* TbCl2F (C2/c): rev-vdW-DF2 (remark: 4f moments left out) magnetic moment 0.0 μB/atom
* BaSbTe3 (P212121): r2SCAN+rVV10 magnetic moment 0.0 μB/atom
* monoclinic AlNbO4 (C2/m): HSE06 magnetic moment 0.0 μB/atom
* Ca7MgO48Pd8Te8 (P-3, no. 147): r2SCANh magnetic moment 0.0 μB/atom